Simulation summary

r²SCAN+D3(BJ)-ATM run on LuSi2TaO8 (I-4m2, #119) finished: lowest Γ-point phonon frequency excluding acoustic modes (imaginary reported as negative) = 126.1 cm^-1
DFT (PBE) run on lithium bismuth niobium oxide (Li2BiNbO6) (R3, #146) finished: lowest Γ-point phonon frequency excluding acoustic modes (imaginary reported as negative) = 139.4 cm^-1
GFN1-xTB (tight binding) run on ordered Si0.5Sn0.5 (Imm2, #44) finished: lowest Γ-point phonon frequency excluding acoustic modes (imaginary reported as negative) = 43.50 cm^-1
DFT (PBEsol) run on TiCoBi (F-43m), on the lattice of ZrCoBi finished: lowest Γ-point phonon frequency excluding acoustic modes (imaginary reported as negative) = 175.9 cm^-1
CHGNet 0.3.0 (machine-learned potential) run on magnesium vanadium oxide (MgVO3) (Pm-3m, #221) finished: lowest Γ-point phonon frequency excluding acoustic modes (imaginary reported as negative) = -303.8 cm^-1
CHGNet 0.3.0 (machine-learned potential) run on gallium arsenide (GaAs) (P6_3mc, #186), lattice parameters set to InAs values finished: lowest Γ-point phonon frequency excluding acoustic modes (imaginary reported as negative) = 64.40 cm^-1
DFT (PBEsol) run on NbAsO5 (P4/nmm) finished: lowest Γ-point phonon frequency excluding acoustic modes (imaginary reported as negative) = -70.91 cm^-1, mean clamped-ion dielectric constant = 4.482, directionally averaged long-wavelength refractive index = 2.117, optical anisotropy Δn (n_e − n_o) = -0.043
SevenNet-0 (machine-learned potential) run on strontium tin sulfide (SrSnS2) (P2_1/c, #14) finished: lowest Γ-point phonon frequency excluding acoustic modes (imaginary reported as negative) = 25.08 cm^-1
DFT (PBEsol) run on MoRu (P-6m2), -2.4% biaxial strain in the (0001) plane finished: lowest Γ-point phonon frequency excluding acoustic modes (imaginary reported as negative) = 144.7 cm^-1
PBE+D3(BJ) run on Al4Te2SeS (Cm) finished: lowest Γ-point phonon frequency excluding acoustic modes (imaginary reported as negative) = 53.13 cm^-1
DFT (r2SCAN) run on rutile (TiO2), +2% [001] uniaxial strain finished: lowest Γ-point phonon frequency excluding acoustic modes (imaginary reported as negative) = 109.3 cm^-1
PET-OMat-S (machine-learned potential) run on Cd4SSeTe2 (Pm), -1.5% biaxial strain in the (001) plane finished: lowest Γ-point phonon frequency excluding acoustic modes (imaginary reported as negative) = 23.87 cm^-1
SevenNet-l3i5 (machine-learned potential) run on ordered Rb1.5K1.5AuO (P-4m2, #115) finished: lowest Γ-point phonon frequency excluding acoustic modes (imaginary reported as negative) = 30.20 cm^-1
DFT (PBEsol) run on lanthanum tantalum oxide (LaTaO4) (P2/c, #13), +1% axial strain along [001] at fixed cross-section finished: lowest Γ-point phonon frequency excluding acoustic modes (imaginary reported as negative) = 100.8 cm^-1
optB88-vdW run on PbFCl-type BiOBr, +0.75% [100] uniaxial strain finished: lowest Γ-point phonon frequency excluding acoustic modes (imaginary reported as negative) = 52.13 cm^-1
MACE-MPA-0+D3(BJ) (machine-learned potential) run on 1T-SnSe2, +1% [11-20] uniaxial strain finished: lowest Γ-point phonon frequency excluding acoustic modes (imaginary reported as negative) = 116.1 cm^-1
SevenNet-0 (machine-learned potential) run on Cr2Ti2C3Si (P3m1) finished: lowest Γ-point phonon frequency excluding acoustic modes (imaginary reported as negative) = 19.67 cm^-1
DFT (PBE) run on calcium germanide (Ca2Ge) (Fm-3m, #225), (001)-plane biaxial strain: +1.5% finished: lowest Γ-point phonon frequency excluding acoustic modes (imaginary reported as negative) = 147.0 cm^-1
DFT (PBEsol) run on ordered In0.5Ga0.5N (P3m1, #156), (0001)-plane biaxial strain: +2% finished: lowest Γ-point phonon frequency excluding acoustic modes (imaginary reported as negative) = 108.8 cm^-1
DFT (PBEsol) run on magnesium titanium nitride (Mg4TiN4) (P-43m, #215) finished: lowest Γ-point phonon frequency excluding acoustic modes (imaginary reported as negative) = 199.0 cm^-1, mean clamped-ion dielectric constant = 6.306, directionally averaged long-wavelength refractive index = 2.511, optical anisotropy Δn (n_e − n_o) = 0.000
PET-OMat-S (machine-learned potential) run on lead titanium iron oxide (Pb2TiFeO6) (P4/mmm, #123) finished: lowest Γ-point phonon frequency excluding acoustic modes (imaginary reported as negative) = -143.1 cm^-1
GFN1-xTB (tight binding) run on titanium sulfide (TiS2) (P-3m1, #164), -2.4% [1-100] uniaxial strain (remark: doubtful: it relaxed to a cell whose proportions differ from the given one's by over 8%) finished: lowest Γ-point phonon frequency excluding acoustic modes (imaginary reported as negative) = 230.2 cm^-1
PET-OMAD-S (machine-learned potential) run on tantalum niobium tungsten boride (TaNb2WB4) (R3m, #160) finished: lowest Γ-point phonon frequency excluding acoustic modes (imaginary reported as negative) = 107.2 cm^-1
MACE-MPA-0 (machine-learned potential) run on MgZn3Se2Te2 (Pm) finished: lowest Γ-point phonon frequency excluding acoustic modes (imaginary reported as negative) = 46.41 cm^-1